First-principles data

Calculations on the oxygen-hydrogen pair (O(Se)–H(i)) in 2H-tungsten diselenide [P6_3/mmc, no. 194] (2H polytype, at the measured lattice, charge 0, C3v symmetry, local vibrational mode: the highest of 4, mainly a stretch of O-H) with DFT (r2SCAN) (remark: a nearby empty level may soften the modes too much; the harmonic and anharmonic values are both rough) yield an anharmonic fundamental wavenumber (along this mode alone) of 2898 cm-1, an anharmonic first-overtone wavenumber of 5230 cm-1, an anharmonic fundamental wavenumber (with D in place of H) of 2205 cm-1, an anharmonic H/D wavenumber ratio of 1.314 and an anharmonic change of the wavenumber (from the harmonic one) of -12.6 %.